DFT results

Compound; Space group; Case; Theory; Remark; Result
a-In–Ga–Zn–O with cation ratio In:Ga:Zn = 1:4:1; -; O atom (bonded to 1 In and 2 Ga at 1.84 to 2.20 Å), defect-free quenched configuration #7; r2SCAN with semicore states; "such values missed their lab check; a learned potential made the glass"; oxygen-17 quadrupolar coupling C_Q 5.34 MHz
hexagonal La2O3; #164; Zr_La–V_O complex, charge 0, spin 1/2, on the O site with 4 La at a mean 2.39 Å, about Cs symmetry, nucleus: La with 7 O at 2.37 to 2.88 Å, 3.62 Å from the atom with the most spin, mean of 2 alike; PBEsol on HSE06 geometries; this charge is never the stable one; Voronoi atomic spin population ρ 0.046 electrons
GaAlSb2; P-4m2; interstitial B, an ordered alloy, with the pure elements as reservoirs; HSE; "a lower state may be missing; not checked against measurements"; energy of formation for net charge -1 with the electron chemical potential at the VBM 4.59 eV
In vacancy near the interface of pseudomorphic In0.5Ga0.5As on InP(001); -; in In0.5Ga0.5As, 2.2 Å from interface 1, bonded to 4 As atoms; HSE; "one site in one model; a metastable level; a broken-symmetry spin state; this method missed its lab check"; "thermodynamic charge-state transition energy (-1/-2) from the valence band top of In0.5Ga0.5As 0.35 eV; conduction band minimum of In0.5Ga0.5As minus the (-1/-2) charge transition level 0.16 eV; thermodynamic charge-state transition energy (-1/-2) from the valence band top of InP 0.81 eV; conduction band minimum of InP minus the (-1/-2) charge transition level 0.51 eV"
Nb(CH3)3Cl2 on the Si-terminated (10-12) surface of NbSi2 precovered with 7.8 Cl/nm²; -; in-plane cell area 1.53 nm²; r2SCAN+rVV10//rev-vdW-DF2; "the same calculation in rev-vdW-DF2 missed its lab check on clean surfaces; the surface itself rearranges; an adsorbed state may be short-lived; the layer has a lower arrangement that the search missed"; adsorption energy, with more negative values meaning stronger binding -0.52 eV
amorphous InGaZnO4 with 6.9 OH per nm²; -; "band of the bend of OH bonded to two Zn (the lower in wavenumber of 2 such; one mode per cell) at the reacting site before the step O-H* + O-SiH3* → (O)2SiH2* + H2 (earlier: SiH3(NiPr2) binds at O-H and loses NiPr2 as HNiPr2), 1.2 nm² cell"; GGA-PBEsol; "not checked against measurements; one small patch, and a learned potential made the glass; less sure, as it couples to atoms that were held; rough, from few k-points"; integrated IR absorption intensity per cell, summed over both in-plane polarisations 110 km/mol
Si(100)-(2×1), with one H on each dimer atom; -; reaction Si-H* + GaMe3 → Si-Me* + GaHMe2 (ligand's swap with surface hydrogen), 1.18 nm² cell; RPBE//r2SCAN+rVV10; not checked against measurements; "forward barrier from the adsorbed state 1.44 eV; transition-state energy relative to the separated reactants 1.70 eV; E(TS) − E(adsorbed products) 1.12 eV; overall activation energy (maximum energy increase from any state to any later state, including desorption) 1.70 eV"
monoclinic HfO2; P21/c; Ca on Hf's site next to Ta on Hf's site, in its lowest form at each charge; HSE; not checked against measurements; "ΔE^f (q = -1, E_F = E_v, hydrostatic, ΔV/V_0 = -1.5%) 81 meV; ΔE^f (q = -1, E_F = E_v, hydrostatic, ΔV/V_0 = +1.5%) -75 meV; E_form(ε_biax = -2%) − E_form(ε_biax = 0), (001) plane, q = -1, E_F = E_V 232 meV; E_form(ε_biax = +2%) − E_form(ε_biax = 0), (001) plane, q = -1, E_F = E_V -226 meV; ΔE^f (q = -1, E_F = E_v, σ ∥ [100], ε = -1%) 68 meV; ΔE^f (q = -1, E_F = E_v, σ ∥ [100], ε = +1%) -72 meV"
GaF3(01-12), fivefold site; -; reaction GaH* + F* + SiH4(g) → GaH2* + SiH3F(g) at a top Ga atom (originally bonded to 5 F), surface area of 2.01 nm² per cell; RPBE//r2SCAN+rVV10; "not checked against measurements; a state may be metastable"; reaction energy of ligand uptake 0.11 eV
cubic Y2O3; Ia-3; Cu on Y's site, charge -1, spin 1/2, on the Y site with 6 O at a mean 2.28 Å, about C1 symmetry, nucleus: Cu with 4 O at 1.96 to 2.13 Å, part of the defect and with the most spin; r2SCAN on HSE06 geometries; -; Voronoi atomic spin population ρ 0.650 electrons
O vacancy with added H near the Al2O3/Ge(001) interface; -; depth 0.4 Å into a-Al2O3 above interface 1, the upper Ge(001) face; HISS; "one site in one model; includes a wider rearrangement of the stack; the carrier is trapped on other atoms nearby; its rebonding leaves an atom further out short of a bond; not checked against measurements"; dissociation energy for release of a free H atom, defect charge q = -1 in both initial and final states 3.92 eV
a-In–Ga–Zn–O with cation ratio In:Ga:Zn = 2:3:1; -; O atom (neighbours Ga at 1.92 Å (which has 5 O), Ga at 1.94 Å (5 O), Zn at 2.03 Å (4 O), In at 2.43 Å (6 O)), non-defective cell, melt-quench realization 1, spectrum broadened by 1 eV, photon energies calibrated using the experimental ZnO peak; r2SCAN with half a core hole; "not checked against measurements; a learned potential made the glass"; "O K-edge XANES peak height (absolute cross section, peak 1 of 4) 1.22 Mb; X-ray absorption cross-section σ at the 2nd of 4 O K-edge peaks 0.74 Mb; oxygen K-edge X-ray absorption cross section at peak 3 of 4 0.78 Mb; σ_abs at the 4th of 4 O K-edge maxima 0.61 Mb"